DFT results

Crystal & Space group & System & Functional & Remark & Magnetic moment [Bohr magnetons per atom] \\
\hline
iron gold nitride Fe3AuN & Pm-3m & - & OFR2 & - & 1.51 \\
FePdNi3 & P-1 & (001) surface, 10.7 Å film & PBEsol & - & 1.05 \\
Pd$_{2}$Ni (001) & No. 139 & film 10.9 angstroms in thickness & r2SCAN & - & 0.55 \\
Cr2ZrS4 & C2/m & - & r2SCAN & - & 0.92 \\
Co2V2O7 & C2/m & - & r2SCAN+rVV10 & - & 0.55 \\
post-perovskite calcium iridate (110) & - & film 12.1 angstroms in thickness & r2SCAN & doubtful & 0.18 \\
TaFeRhZn (110) & No. 216 & film 8.5 angstroms in thickness & r2SCAN & - & 0.32 \\
Ba$_{2}$SnPbOs$_{2}$O$_{12}$ & No. 5 & - & vdW-DF2 & - & 0.11 \\